Calculated properties

Calculations on an O atom (neighbours Ga at 1.84 Å (which has 2 O), Ga at 1.94 Å (5 O), In at 2.18 Å (6 O); 2.68 Å from the defect) at an O vacancy holding one H (charge 0; as H on metal; the missing O was bonded to 1 In, 1 Ga and 1 Zn; nearest metals Ga at 1.3 Å, Zn at 2.2 Å, In at 2.3 Å, In at 3.1 Å and Ga at 3.5 Å) in amorphous InGaZnO4 quenched at 270 K/ps with DFT (r2SCAN) (remark: a learned potential made the glass; it may ionize in a larger cell; this form is never the stable one in HSE06) yield a s-projected atomic spin population (PAW sphere) of 0.005 electrons and a spin-up minus spin-down p occupancy of the atom's PAW sphere of 0.060 electrons.
Calculations on a Ga atom (bonded to 5 O; 2.55 Å from the defect) at an O vacancy (charge +2; the missing O was bonded to 1 In and 2 Ga; nearest metals In at 2.3 Å, Ga at 2.5 Å, Ga at 2.9 Å, Ga at 3.1 Å and Ga at 3.3 Å) in amorphous ternary oxide containing indium and gallium in a mole ratio of 1 to 5 with DFT (r2SCAN) (remark: such values missed their lab check; a learned potential made the glass; includes a lasting rearrangement of the glass) yield a ⁷¹Ga C_Q of 35.9 MHz and an electric-field-gradient (EFG) asymmetry η of 0.30.
Calculations on the reaction MeOH → OMe* + H* (dissociative adsorption) on clean monoclinic HfO2 (-111) surface (1.31 nm² supercell) with r2SCAN+rVV10 (remark: this method missed its lab check on barriers) yield an activation energy from the adsorbed state of 0.21 eV, a transition state energy E_TS referenced to the non-interacting reactants of -1.37 eV and a reverse barrier height of 0.26 eV.
Calculations on the reaction MoCl5* → MoCl4* + Cl* on Mo(321) precovered with 16.2 B per nm² (1.11 nm² cell) with harmonic transition-state theory on rev-vdW-DF2 (remark: this method missed its lab check on clean surfaces' barriers; the search may have missed a lower arrangement of the layer; may be too fast, as any rise to the separated fragments isn't counted) yield a log10 of the fraction of gas-phase collisions with the surface that lead to reaction at 300 °C of 0.0.
With r2SCAN+rVV10//rev-vdW-DF2, we obtain for a CH3N(CH3)CH2CHCH2 surface species on NiSi(010) with Ni and Si in the outermost layer (axis lengths b < a < c) (remark: the same calculation in rev-vdW-DF2 missed its lab check) a binding energy to the surface (negative if bound) of -3.40 eV and a formation energy taking CH4(g), NH3(g) and H2(g) as reference states of 2.60 eV.
With r2SCAN with HSE06 band edges, we obtain for the point defect Zr_Ga in ordered Ga0.875Al0.125As [F-43m, cubic] (ordered alloy, 24g Wyckoff site, 4-fold As coordination, average bond length 2.46 Å) (remark: this method missed its lab check on levels) a zero-phonon transition energy for hole capture by the q = 0 defect of 1.09 eV, an E_rel (h⁺ capture at q = 0) of 0.08 eV and an emission linewidth at 300 K for hole capture by the 0 charge state of 0.15 eV.
With DFT (r2SCAN), we obtain for tetragonal (P42/nmc) ZrO2 co-doped with 6.25 at.% Sr and 12.5 at.% Nb (cation basis) (stress-free, Zr26Nb4Sr2O64 SQS supercell, one configuration) (remark: not checked against measurements; the tetragonal cell is distorted, and is tetragonal only on average) a mean optical dielectric constant of 5.02.
With rev-vdW-DF2, we obtain for Co(acac)2 adsorbed on Co/Si-terminated CoSi(100) precovered with 6.4 Cl per nm² (1.56 nm² cell, acac: acetylacetonate) (remark: this method missed its lab check on clean surfaces; it binds differently on the clean surface) a change in E_ads with respect to the pristine surface (positive = less strongly bound) of 1.57 eV.
With DFT (r2SCAN), we obtain for MoP [P-6m2] (WC-type structure, in shear on (10-10) along [-12-10], other stresses relaxed) a length of the most stretched Mo–P bond at 0% shear strain of 2.453 Å, a length of the most stretched Mo–P bond at 1.4% shear strain of 2.458 Å, a length of the most stretched Mo–P bond at 3.5% shear strain of 2.464 Å, a length of the most stretched Mo–P bond at 7% shear strain of 2.475 Å, a length of the most stretched Mo–P bond at 10.5% shear strain of 2.486 Å and a length of the most stretched Mo–P bond at 14% shear strain of 2.497 Å.
With LAK on r2SCAN geometries, we obtain for an O atom (of a hydroxyl; neighbours Ga at 1.99 Å (which has 5 O), Zn at 2.09 Å (5 O); H at 0.974 Å; 0.97 Å from the defect) at interstitial H (charge -1; as a hydroxyl; nearest metals Ga at 2.5 Å, Ga at 2.5 Å, Ga at 2.5 Å, Zn at 2.6 Å and Ga at 3.2 Å) in amorphous ternary oxide containing gallium and zinc in a mole ratio of 5 to 1 (remark: such values missed their lab check; a learned potential made the glass; metals trap two of the electrons) a C_Q(¹⁷O) of -6.18 MHz and an electric-field-gradient (EFG) asymmetry η of 0.66.
Calculations on the aqueous cleavage of the Al-O bond of Al(OH)2(H2O)-OSi(OH)3 (a cluster model of a silicate of Al) by oxalic acid (1 M etchant, 3 more waters treated explicitly, bond from the metal to the incoming group forms first) with ωB97M-V/C-PCM//B3LYP-D4 (remark: this method missed its lab check; includes the metal's uptake of water; the metal may hold too few waters; forms with a further bridge, which can be much lower, were left out) yield a complexation free energy at 25 °C (reactant complex minus separated reactants) of -20.1 kJ/mol and a relative Gibbs energy of TS1 (Al-O formation, 25 °C, separated reactants taken as zero) of 19.1 kJ/mol.
With DFT (r2SCAN), we obtain for an O atom (neighbours Ga at 1.90 Å (which has 4 O), In at 2.23 Å (5 O), In at 2.26 Å (6 O), In at 2.28 Å (6 O); 3.59 Å from the defect) at an O vacancy with one H 4.2 Å away (charge -1; as H on metal; the missing O was bonded to 1 In and 2 Ga; the metals nearest to the vacant site are Zn at 1.7 Å, In at 1.8 Å, In at 2.3 Å, In at 2.4 Å and Ga at 3.5 Å) in amorphous In-Ga-Zn oxide (In:Ga:Zn = 4:1:1) (remark: such values missed their lab check; a learned potential made the glass; metals trap two of the electrons, and in HSE06 such forms are almost never as stable as charge +1) a C_Q(¹⁷O) of 2.14 MHz and an electric-field-gradient (EFG) asymmetry η of 0.16.